Calculated properties

HSE run on O vacancy with 2 added F near the a-SiO2/a-InGaZnO4 interface (model 2), 0.5 Å into the a-SiO2 from interface 2 (remark: one site in one model; includes a wider rearrangement of the stack; not checked against measurements) finished: binding energy (positive if bound) relative to 2 free F atoms (charge 0 before and after) = 10.04 eV, binding energy (positive if bound) relative to 2 free F atoms (Fermi level at the VBM of amorphous InGaZnO4) = 4.84 eV, binding energy (positive if bound) relative to 2 free F atoms (Fermi level at mid-gap of amorphous InGaZnO4) = 7.46 eV, binding energy (positive if bound) relative to 2 free F atoms (Fermi level at the CBM of amorphous InGaZnO4) = 10.04 eV
HISS run on an O vacancy with added 2 F near the interface of amorphous Al2O3 on amorphous InGaZnO4, 2.0 Å into the amorphous Al2O3 from interface 2 (remark: one site in one model; not checked against measurements) finished: binding energy (positive if bound) relative to 2 free F atoms (charge 0 before and after) = 11.73 eV